Simulation summary

| Crystal | Symmetry | System | Theory | Remark | Result |
|---|---|---|---|---|---|
| MgHf4Zn5 | P4/mmm | (110) surface, 6.9 Å film | DFT-HSE06 | - | density of states N(E) averaged over approximately EF ± 0.2 eV 0.464 states/eV per atom |
| TiNbSi4(0 0 1) surface | C2/m, no. 12 | 7.2 Å thin film | DFT-r2SCAN | - | density of states N(E) averaged over approximately EF ± 0.2 eV 0.447 states/eV per atom |
| WSnS2Se2 | Cm | sheet, 3 layers | r2SCAN+SOC | - | density of states N(E) averaged over approximately EF ± 0.2 eV 0.314 states/eV per atom |
| ordered Ta0.25Nb0.75Ru(1 1 0) surface | P4/mmm, no. 123 | 4.3 Å thin film | HSE12s | - | density of states N(E) averaged over approximately EF ± 0.2 eV 0.747 states/eV per atom |
| Ca3Au2AgIn3(10-10) surface | P-62m, no. 189 | 13.7 Å thin film | DFT-r2SCAN | doubtful | density of states N(E) averaged over approximately EF ± 0.2 eV 0.449 states/eV per atom |
| RhAl6Ge2(10-10) surface | P-62m, no. 189 | 5.8 Å thin film | MS-B86bl | - | density of states N(E) averaged over approximately EF ± 0.2 eV 0.376 states/eV per atom |
| Ti2Nb3Ru5(1 0 0) surface | C2/m, no. 12 | 12.9 Å thin film | DFT-HSE06 | - | density of states N(E) averaged over approximately EF ± 0.2 eV 0.520 states/eV per atom |
| MgLaZn2In | I-4m2 | (100) surface, 6.6 Å film | MS0 | doubtful | density of states N(E) averaged over approximately EF ± 0.2 eV 0.793 states/eV per atom |
| V2MoPd | P4/mmm, no. 123 | - | DFT-HSE06 | - | density of states N(E) averaged over approximately EF ± 0.2 eV 0.893 states/eV per atom; average Fermi velocity 3.422 10⁵ m/s |
| Zr2Ti3N5 | Immm | - | DFT (LDA) | - | density of states N(E) averaged over approximately EF ± 0.2 eV 0.424 states/eV per atom |
| RuIr5Ga4(1 0 1) surface | P4/mmm, no. 123 | 11.2 Å thin film | DFT-r2SCAN | - | density of states N(E) averaged over approximately EF ± 0.2 eV 0.574 states/eV per atom |
| HfV2P | Cmcm | - | vdW-DF3-opt2 | - | density of states N(E) averaged over approximately EF ± 0.2 eV 0.498 states/eV per atom |
| La3P2(11-20) surface | R-3m, no. 166 | 8.3 Å thin film | WC | - | density of states N(E) averaged over approximately EF ± 0.2 eV 1.004 states/eV per atom |
| Cu5In | Cmmm | (100) surface, 7.6 Å film | DFT (LDA) | doubtful | density of states N(E) averaged over approximately EF ± 0.2 eV 0.344 states/eV per atom |
| AuInBi | P3m1, no. 156 | - | DFT-PBEsol | doubtful | density of states N(E) averaged over approximately EF ± 0.2 eV 0.402 states/eV per atom |
| NiB4 | R-3m, no. 166 | - | HSE12s | - | density of states N(E) averaged over approximately EF ± 0.2 eV 0.103 states/eV per atom |
| Sc3Se2S(1 0 0) surface | Immm, no. 71 | 5.6 Å thin film | DFT (LDA) | - | density of states N(E) averaged over approximately EF ± 0.2 eV 0.642 states/eV per atom |
| Co3Pt2Al(1 1 0) surface | P4/mmm, no. 123 | 7.6 Å thin film | BLYP | - | density of states N(E) averaged over approximately EF ± 0.2 eV 1.506 states/eV per atom; spin polarisation near the Fermi level -61.98 %; largest atomic spin magnetic moment 2.036 μB |
| HfCo6Zn5 | - | (010)-oriented slab, slab thickness ca. 12 Å, Miller indices {110} in the underlying cubic lattice, Hg substitution at the outermost Zn positions | WC | - | density of states N(E) averaged over approximately EF ± 0.2 eV 0.977 states/eV per atom; spin polarisation near the Fermi level -50.59 %; largest atomic spin magnetic moment 1.190 μB |
| Au2SnSb | R-3m | (11-20) surface, 8.1 Å film | DFT (LDA) | - | density of states N(E) averaged over approximately EF ± 0.2 eV 0.538 states/eV per atom |
| Zr5Rh4Cu | P4/mmm, no. 123 | - | DFT-PBEsol | - | density of states N(E) averaged over approximately EF ± 0.2 eV 0.885 states/eV per atom |
| In2Se | Cmcm | (001) surface, 6.0 Å film | DFT (LDA) | - | density of states N(E) averaged over approximately EF ± 0.2 eV 0.340 states/eV per atom |
| indium monoselenide | - | (001)-oriented slab, thickness of about 9 Å, with substitution of the outermost In by Pb | DFT-HSE06 | - | density of states N(E) averaged over approximately EF ± 0.2 eV 0.234 states/eV per atom |
| MoReS3Se | Cm | sheet, 1 layer | rVV10 | - | density of states N(E) averaged over approximately EF ± 0.2 eV 0.555 states/eV per atom |